formula	symmetry	method	local magnetic moment on V [Bohr magnetons]
vanadium nickel silicide (VNi12Si3)	P4/mmm	r2SCAN meta-GGA	0.13